Computed values

With r²SCAN, we obtain for TaGe in Immm, #71 a ΔEf of -0.25 eV atom⁻¹. With r²SCAN, we obtain for TaPdZn2 in P4/mmm a wavelength of the reflectance dip of 450 nm and a reflectivity at the dip wavelength of 40 %. Calculations on YB5O9 in P21/c with r²SCAN yield a per-atom electron population of the occupied Y(4d) states of 1.0, a centre of gravity of the occupied Y 4d states with respect to the top of the valence band of -2.86 eV, a per-atom electron population of the occupied B(2p) states of 1.1, a centre of gravity of the occupied B 2p states with respect to the top of the valence band of -5.27 eV, a per-atom electron population of the occupied O(2p) states of 4.9 and a centre of gravity of the occupied O 2p states with respect to the top of the valence band of -3.20 eV. Calculations on C12H9Br2NO2S in P-1 with r2SCAN+rVV10 yield an average net Bader charge per C atom of 0.00 e, an average net Bader charge per H atom of 0.13 e, an average net Bader charge per O atom of -1.39 e, an average net Bader charge per N atom of -1.42 e, an average net Bader charge per S atom of 3.15 e and an average net Bader charge per Br atom of -0.07 e.